First-principles data

compound, symmetry, theory, cell volume per atom [Å3/atom]
TaSnTiS6, P3m1, DFT (LDA), 19.1